Calculated properties

| formula | symmetry | case | theory | remark | result |
|---|---|---|---|---|---|
| La3Ga | Pm-3m | r2SCAN structure | LAK | the lattice has imaginary phonons at 295 K in one or more functionals | resistivity–mean free path product, constant-λ approximation 11.4 ×10⁻¹⁶ Ω m² |
| native oxide of tungsten, modeled as amorphous WO3 with 4.1 OH per nm² | - | reaction [C2H3O2]* + HfCl4 → Cl* + [C2H3O2]HfCl3 at a full inhibitor layer of acetic acid (bound by AcOH + OH* → C2H3O2* + H2O; 3.4 per nm²), 1.46 nm² cell, gas at 10 Pa | transition-state theory on ωB97M-V//r2SCAN+rVV10 | not checked against measurements; an unconfirmed saddle; one patch of a glass that a learned potential made; with estimated vibrations | log k (base 10, k in s⁻¹) for the surface reaction from the adsorbed state at 250 °C -6.2 |
| wurtzite GaN co-doped with Li (2.08% of cation sites) and Ti (4.17% of cation sites) | - | stress-free, one quasi-random Ga45Ti2LiN48 cell, single domain | r2SCAN | not checked against measurements | C11 345 GPa; C12 130 GPa; C13 97 GPa; C33 371 GPa; C44 93 GPa |
| InGaZnO4 in a low-density amorphous state at 5.53 g/cm³ | - | Zn atom (bonded to 4 O at 1.96 to 2.06 Å), defect-free, quenched sample 2 | LAK on r2SCAN geometries | such values missed their lab check; a learned potential made the glass; the sign means little, as η is near 1 | ⁶⁷Zn quadrupolar coupling constant C_Q -10.9 MHz |
| SiH3N(C(CH3)(NCH3))(CH3) on Ni/Si-terminated NiSi(111) | - | - | optB88-vdW//rev-vdW-DF2 | the same calculation in rev-vdW-DF2 missed its lab check on binding energies; some starts fell apart, so it may be short-lived | ΔG of adsorption at 200 °C and a pressure of 10 Pa, harmonic adsorbate model -0.60 eV; ΔG of adsorption at 300 °C and a pressure of 10 Pa, harmonic adsorbate model -0.25 eV; ΔG of adsorption at 400 °C and a pressure of 10 Pa, harmonic adsorbate model 0.10 eV |
| a shorted capacitor of tetragonal (P4mm) PbZr0.5Ti0.5O3 (001) between Cu(001) electrodes | - | 17 cation planes thick, ending in (Zr,Ti)O2, ordered alloy, fcc Cu strained to fit the film, abrupt single-domain model, planes counted from the interface that the polarization points away from | r2SCAN+rVV10 | not checked against measurements | average Bader charge of the cations in cation plane 1 2.39 e; average Bader charge of the cations in cation plane 2 1.41 e; average Bader charge of the cations in cation plane 3 2.47 e; average Bader charge of the cations in cation plane 4 1.40 e; average Bader charge of the cations in cation plane 5 2.47 e; average Bader charge of the cations in cation plane 6 1.40 e |
| the aqueous equilibrium [Sr(NH3)(H2O)8]²⁺ ⇌ [Sr(NH3)(OH)(H2O)5]⁺ + 2 H2O + H⁺ | - | - | ωB97M-V/C-PCM//B3LYP-D4 with no outer waters and a literature proton hydration energy | the same calculation in ωB97M-V/SMD missed its lab check | −log₁₀ Ka (T = 25 °C) 16.7 |
| gas-phase dissociative ionization e⁻ + GaF3(OMe2) → GaF3⁺ + Me2O + 2 e⁻ | - | - | r2SCAN-D4//ωB97X-D3(BJ) | not checked against measurements | minimum energy thermochemically required for the reaction at 0 K 14.79 eV |